Computed values

At the DFT-r2SCAN level, the (001) surface of W2MoSi6 (C222) (19.8 Å film) (remark: doubtful: it includes the strain energy of another functional's geometry) shows a surface energy per unit area of 2.13 J/m^2.

According to DFT (LDA), Pb2SnSe2Te (I4/mmm, No. 139) has a softest optical mode frequency at q = 0 (negative if unstable) of 24.36 cm⁻¹.